Simulation summary

According to the RPA on a second structure type (on r2SCAN's orbitals), half-Heusler RuNbSb (F-43m) has a RPA relative energy of the ZrBeSi-type structure of 282 meV atom⁻¹.